According to r2SCAN meta-GGA, zirconium iron osmium boride (ZrFe2OsB2) (Cmmm, No. 65) (remark: doubtful: it includes the strain energy of another functional's geometry) has an energy of mixing ΔE_mix (reference states: ZrFe3B2 and ZrOs3B2, both in space group P6/mmm) of -52.28 meV/atom.